Formula, Symmetry, System, Theory, Remark, Result, observed
Nb2InC MAX phase, P63/mmc, -0.75% biaxial strain in the (11-20) plane, DFT (r2SCAN), -, mean atomic volume 15.7 A^3/atom, -
In₃GaSb₄, P3m1, -, PBE+D3(BJ), doubtful, "near-Fermi-level density of states (DOS, window half-width ≈ 0.2 eV) 0.027 states/eV per atom", -
CoNbO4, Cmmm, at 15 GPa, DFT (PBEsol), -, a-axis length 6.209 Å; unit-cell edge length b 6.272 Å; unit-cell parameter c 2.934 Å; density 6.275 g cm⁻³; average nearest-neighbor distance 1.865 Å, -
Ta₃Sn, Pm3̄n, "biaxial ε∥ = -1.2%, (001) plane", DFT (PBEsol), -, "near-Fermi-level density of states (DOS, window half-width ≈ 0.2 eV) 1.109 states/eV per atom; energy relative to the unstrained structure 4.735 meV per atom; ⟨σ∥⟩ (tension positive) -4.042 GPa", -
Ta₃As₅, Pmmm, -, PET-OMat-S (machine-learned potential), -, incompressibility 138 GPa, -
TiSiO₄, P2/c, at 4 GPa, MS2, doubtful, me* 2.38 m_0, -
BaSrZr₂O₆, Amm2, "biaxial ε∥ = +1%, (001) plane", rigid-ion Morse (force field), doubtful, energy relative to the unstrained structure 2.995 meV per atom; ⟨σ∥⟩ (tension positive) 3.237 GPa, -
willemite-II Si₃N₄, -, -, DFT (PBE), -, calculated VBM–CBM gap 4.11 eV, Si3N4 (amorphous): band gap = 5.0 eV (approximate value)
GeS₂, -, two-dimensional structure, revPBE+D3(BJ), -, E_vac − E_CBM 3.78 eV, -
defect chalcopyrite CdGa2Se4, I-4, "+2% biaxial strain in the (110) plane, other dimensions held", GLLB-SC, -, directional harmonic mean hole mass ⟨1/mh*⟩⁻¹ 0.431 m_0, -
Cu₂Co₅Ni, P4/mmm, -, DFT (LDA), -, magnetic moment per atom 1.02 Bohr magnetons per atom, -
W₂SiC, P4/mmm, same cell size and shape as Ta₂SiC, DFT (PBE), -, elastic tensor component C13 96.11 GPa; elastic tensor component C33 358.0 GPa; elastic tensor component C44 34.44 GPa; polycrystalline Poisson's ratio ν (Hill average) 0.350; longitudinal acoustic velocity (polycrystalline average) 4.659 km s⁻¹; transverse elastic wave velocity in the polycrystal 2.236 km s⁻¹, -
SC16 GaAs, -, "biaxial ε∥ = -1.5%, (111) plane", GFN1-xTB (tight binding), -, energy relative to the unstrained structure 3.688 meV per atom; ⟨σ∥⟩ (tension positive) -1.792 GPa, -
ScGaAlN₃, Imm2, -, DFT (PBEsol), -, directional harmonic mean hole mass ⟨1/mh*⟩⁻¹ 0.481 m_0, -
PtSe2, -, sheet, DFT (r2SCAN), -, E_vac − E_CBM 4.37 eV, -
Rb₂SnBr₃I₃, Fmm2, -, HSEsol, -, calculated VBM–CBM gap 1.24 eV, -
MgZn₅O₆, R3, "biaxial ε∥ = +2%, (0001) plane", DFT (PBE), -, lattice strain perpendicular to the (0001) planes -1.986 %, -
TiWSi, P3m1, -, DFT (PBEsol), -, calculated VBM–CBM gap 0.00 eV, -
Zn₂TaNb₃Ge₄Sb₂, I4mm, -, SevenNet-l3i5 (machine-learned potential), -, mean atomic volume 18.5 A^3/atom, -
TaRuN₂, P6̄m2, -, TPSS, -, "near-Fermi-level density of states (DOS, window half-width ≈ 0.2 eV) 0.959 states/eV per atom; average vF 2.501 10⁵ m/s", -
CdSnO₂, P4mm, -, r²SCAN+D3(BJ), -, formation energy -1.14 eV atom⁻¹, -
SnOS, P4/nmm, -, optB88-vdW, -, mean atomic volume 16.3 A^3/atom, -
Ga₂SeS, -, two-dimensional structure, DFT (PBE), -, a-axis length 3.734 Å; average nearest-neighbor distance 2.438 Å; vertical height h between the lowest and highest atoms 4.748 Å, -
SnGeTe₄, Cmc2₁, -, r²SCAN+rVV10, -, "near-Fermi-level density of states (DOS, window half-width ≈ 0.4 eV) 0.320 states/eV per atom", -